Calculated properties

Ag2Ga2SSe3 (space group C2), (100) surface, 10.9 Å film; DFT-PBEsol; ionization energy: 6.06 eV